Computed values

pristine Al(111) surface, reaction WF5* → WF4* + F* (further dissociation; following WF6 → WF5* + F*; the grafted W is bonded to four Al of the surface), lateral cell area of 1.10 nm² | r2SCAN+rVV10 (remark: not checked against measurements; the starting surface has a lower form) | forward barrier from the beginning of the reaction path 0.08 eV | reverse barrier height Eb,rev 0.08 eV
Ge(100)-(2×1), with one OH and one H on each dimer, and every OH on the same side of the row, recoil ejection of GeH from the surface, kick along the outward normal to the group GeH as a whole, which has 3 Ge-Ge bonds to the surface and whose Ge lies 2.12 Å below the highest atom, 1.28 nm² cell at 0 K | HSE06 on r2SCAN geometries (remark: the same calculation in r2SCAN missed its lab check on differences between elements' cohesive energies) | ΔE for removal of neutral GeH to infinity (all atoms frozen) 5.83 eV
monoclinic HfO2 (space group P21/c, no. 14), (Lu(Hf)–C(O)) defect complex, charge 0, spin 1/2, on the O site with 3 Hf at a mean 2.08 Å, about C1 symmetry, nucleus: Hf with 6 O at 2.07 to 2.27 Å and 1 C at 2.22 Å, 2.22 Å from the atom with the most spin | HSE06 hybrid DFT (remark: the isotropic part lacks core polarization) | ¹⁷⁷Hf isotropic hyperfine parameter a_iso -20.0 MHz | ¹⁷⁷Hf anisotropic hyperfine parameter b (A∥ = a + 2b) 1.25 MHz
amorphous In-Ga-Zn-O (In:Ga:Zn = 2:3:1), O atom (bonded to 2 Ga and 2 Zn; 2.68 Å from the defect) at an O vacancy (charge 0; the missing O was bonded to 1 In and 2 Ga; nearest metals Ga at 1.6 Å, In at 1.7 Å, Ga at 2.2 Å, Zn at 2.9 Å and In at 3.1 Å) | LAK on r2SCAN geometries (remark: such values missed their lab check; a learned potential made the glass) | C_Q(¹⁷O) 2.74 MHz
amorphous InGaZnO4 of low density (4.75 g/cm³), O atom (neighbours Zn at 1.89 Å (which has 3 O), Zn at 1.96 Å (4 O), Zn at 2.00 Å (4 O), Zn at 2.04 Å (4 O); 2.74 Å from the defect) at an O vacancy (charge +2; the missing O was bonded to 1 In and 3 Zn; nearest metals Zn at 2.0 Å, Zn at 2.5 Å, In at 2.5 Å, Zn at 2.9 Å and Zn at 3.2 Å) | r2SCAN with a full core hole (remark: such values missed their lab check; a learned potential made the glass) | ΔE_onset (O K-edge XAS, relative to the same atom without the defect) 0.09 eV | shift of the intensity-weighted mean energy of the O K-edge absorption vs. the same atom with the defect absent -0.11 eV
CpNiNO + HCOOH → Ni(HCOO)(NO) + CpH (gas phase) | transition-state theory with Eckart tunneling on ωB97M-V//ωB97X-D3(BJ) (remark: this method missed its lab check on rates; spin-contaminated; part of the path wasn't followed, so the barrier may be higher) | log10 of the bimolecular rate constant in cm³/(molecule·s) at 100 °C (high-pressure limit) -23.4 | log10 of the bimolecular rate constant in cm³/(molecule·s) at 200 °C (high-pressure limit) -21.3 | log10 of the bimolecular rate constant in cm³/(molecule·s) at 300 °C (high-pressure limit) -19.8 | log10 of the bimolecular rate constant in cm³/(molecule·s) at 400 °C (high-pressure limit) -18.8
Ni2Al3 (space group P-3m1, no. 164), Ca impurity, Δμi ≤ 0 and vacancy E_f ≥ 0 as the only bounds on the rich limits, no limits from other compounds | PBEsol on r2SCAN geometries (remark: the same calculation in r2SCAN missed its lab check; this route is in doubt) | Ni-rich equilibrium activation enthalpy of diffusion via V_Ni, with its most stable site as the zero of energy 6.13 eV | Q (V_Al mechanism, equilibrium, Ni-rich, from the most stable site) 2.57 eV | Q (V_Ni mechanism, equilibrium, Al-rich, from the most stable site) 1.99 eV | Al-rich equilibrium activation enthalpy of diffusion via V_Al, with its most stable site as the zero of energy 3.60 eV
polar o-phase (Pca21) Hf0.5Zr0.5O2 (001) layer between two grounded Si-terminated CoSi2 (001) contacts, 8 cation planes thick, ordered alloy, fluorite-type CoSi2 strained to fit the film, abrupt single-domain model, polarization counted from cubic fluorite, with 1/2 F added for each outermost cation at its top interface | TASK on r2SCAN+rVV10 geometries (remark: not checked against measurements; the electrode is strained by up to 5.1%; an electrode reconstructed) | change in mean electron barrier of both interfaces on polarization reversal (Pup − P_down) -0.06 eV